gaseous B(PH3)⁻, triplet, anion of: (phosphine)boron
functional: ωB97X-D3(BJ)
energy of zero-point vibrations: 0.676 eV
lowest harmonic frequency: 425 1/cm
maximum harmonic vibrational wavenumber: 2179 1/cm

gaseous Hf(NCO)⁺, singlet, cation of: (isocyanato)hafnium
functional: ωB97X-D3(BJ)
energy of zero-point vibrations: 0.360 eV
lowest harmonic frequency: 95 1/cm
maximum harmonic vibrational wavenumber: 2367 1/cm

gaseous Lu(OH)2⁻, singlet, anion of: dihydroxolutetium
functional: ωB97X-D3(BJ)
energy of zero-point vibrations: 0.615 eV
lowest harmonic frequency: 88 1/cm
maximum harmonic vibrational wavenumber: 4016 1/cm

gaseous Ir(dmae)⁻, quartet, anion of: (2-dimethylaminoethoxo)iridium
functional: ωB97X-D3(BJ)
remark: a ground state's spin is unsure
energy of zero-point vibrations: 3.905 eV

gaseous Si(vinyl)3, name: trivinylsilicon
functional: ωB97X-D3(BJ)
energy of zero-point vibrations: 3.494 eV

gaseous CrBr⁺, quintet, cation of: chromium monobromide
functional: ωB97X-D3(BJ)
energy of zero-point vibrations: 0.023 eV
harmonic vibrational frequency: 376 1/cm

gaseous SnCl3(OtBu)⁺, doublet, cation of: (tert-butoxo)trichlorotin
functional: ωB97X-D3(BJ)
remark: the ion is at best metastable
energy of zero-point vibrations: 3.484 eV

gaseous SnFBr2⁻, singlet, anion of: dibromofluorotin
functional: ωB97X-D3(BJ)
energy of zero-point vibrations: 0.078 eV

gaseous MoCp2F2⁻, quartet, rearranged, anion of: bis(cyclopentadienyl)difluoromolybdenum
functional: ωB97X-D3(BJ)
energy of zero-point vibrations: 4.636 eV

gaseous SnF2Cl, name: chlorodifluorotin
functional: ωB97X-D3(BJ)
energy of zero-point vibrations: 0.129 eV

gaseous SnMe3(OCH2CF3), name: trimethyl(2,2,2-trifluoroethoxo)tin
functional: ωB97X-D3(BJ)
energy of zero-point vibrations: 4.257 eV

gaseous IrCp(PH3)⁻, doublet, anion of: (cyclopentadienyl)(phosphine)iridium
functional: ωB97X-D3(BJ)
energy of zero-point vibrations: 2.982 eV